DFT results

Within GGA-PBEsol, the barium calcium tantalum oxide BaCaTa2O6 in Fm-3m is found to have an electronic density of states near the Fermi level (within about 0.4 eV) of 0.229 states/eV per atom and an alloy formation enthalpy from the Pm-3m parent compounds BaTaO3 and CaTaO3 of 8.840 meV atom⁻¹. A (11-20)-oriented surface of manganese monoantimonide (MnSb) in P6_3/mmc (4.0 Å thick film) was studied in GGA-PBE, where its electronic density of states near the Fermi level (within about 0.4 eV) equals 0.609 states/eV per atom, its spin polarization near EF equals -8.72 % and its maximum local spin moment equals 3.592 μ_B. Within GGA-PBEsol, TiNbCN in I-4m2 is found to have an electronic density of states near the Fermi level (within about 0.4 eV) of 0.349 states/eV per atom. Se_As in CuPt-type Ga2AsSb (1 out of 7) was studied in SCAN, where its electronic density of states near the Fermi level (within about 0.4 eV) equals 0.113 states/eV per atom. Within DFT-LDA, Bi substituting for Ta in WTaTe4 in P-6m2 (1 in 4) is found to have an electronic density of states near the Fermi level (within about 0.4 eV) of 0.371 states/eV per atom. Within DFT-LDA, the hafnium titanium silicide HfTiSi4 in P2_1/m is found to have an electronic density of states near the Fermi level (within about 0.4 eV) of 0.269 states/eV per atom. Se_P (next to 1 Ga and 3 In) in In2GaP2Bi in P3m1 ((0001) biaxial strain ε∥ = -1% (ordered-cell indexing), 25% Se) was studied in DFT-LDA, where its electronic density of states near the Fermi level (within about 0.4 eV) equals 0.251 states/eV per atom. Within GFN1-xTB (tight binding), the titanium niobium sulfide TiNbS4 in Cmmm is found to have an electronic density of states near the Fermi level (within about 0.4 eV) of 0.863 states/eV per atom.